- V4ZnInC2 (vanadium zinc indium carbide) (P-6m2): r²SCAN magnitude of C_Q(In) 363 MHz, highest NQR transition frequency for In 60.5 MHz, V_zz(C) 0.14 ×10²¹ V/m², EFG asymmetry parameter η at the C site 0.00
- intermetallic CaLaNi4In2 (Pmm2): r²SCAN magnitude of C_Q(La) 21.8 MHz, highest NQR transition frequency for La 4.21 MHz
- C8H2O3Cl2 (C2/c): r²SCAN+rVV10 magnitude of C_Q(Cl) 73.0 MHz, highest NQR transition frequency for Cl 36.8 MHz
- Ba3BiSb2O9 (P-3m1): r²SCAN magnitude of C_Q(Sb) 52.0 MHz, highest NQR transition frequency for Sb 15.6 MHz
- Fe2RhCu (I4/mmm): r²SCAN magnitude of C_Q(Cu) 13.2 MHz, highest NQR transition frequency for Cu 6.62 MHz
- intermetallic La2Au6Ga3 (R-3c): r²SCAN magnitude of C_Q(Ga) 14.1 MHz, highest NQR transition frequency for Ga 7.17 MHz
- intermetallic PdCu5Al2 (Pbam): r²SCAN magnitude of C_Q(Al) 2.10 MHz, highest NQR transition frequency for Al 0.599 MHz
- Bi2CoTiO6 (bismuth cobalt titanium oxide) (P2_1/c): r²SCAN+U magnitude of C_Q(Co) 106 MHz, highest NQR transition frequency for Co 22.5 MHz, V_zz(Ti) 0.61 ×10²¹ V/m², EFG asymmetry parameter η at the Ti site 0.68, magnitude of C_Q(Ti) 3.64 MHz, highest NQR transition frequency for Ti 0.742 MHz
- intermetallic Na3Pd3Cd2 (P-62m): r²SCAN magnitude of C_Q(Pd) 119 MHz, highest NQR transition frequency for Pd 34.1 MHz, V_zz(Cd) 1.43 ×10²¹ V/m², EFG asymmetry parameter η at the Cd site 0.00
- intermetallic La2CoNi2 (Immm): r²SCAN magnitude of C_Q(Co) 15.4 MHz, highest NQR transition frequency for Co 3.23 MHz, V_zz(Ni) -2.38 ×10²¹ V/m², EFG asymmetry parameter η at the Ni site 0.92, magnitude of C_Q(Ni) 9.33 MHz, highest NQR transition frequency for Ni 5.28 MHz
- RbSrBO3 (P6_3/mmc): r²SCAN magnitude of C_Q(Sr) 18.2 MHz, highest NQR transition frequency for Sr 3.03 MHz, V_zz(B) 2.69 ×10²¹ V/m², EFG asymmetry parameter η at the B site 0.00, magnitude of C_Q(B) 2.64 MHz, highest NQR transition frequency for B 1.32 MHz
- YBi2O4Cl (P4/mmm): r²SCAN magnitude of C_Q(Cl) 1.12 MHz, highest NQR transition frequency for Cl 0.559 MHz